We ran PBE on CuBiTe2 (space group R3m) (at 4 gigapascals) and found that its mean density of states in a window of roughly ±0.2 eV centred on E_F is 0.529 states/eV per atom and its Fermi-surface average of v_F is 6.685 10⁵ m/s.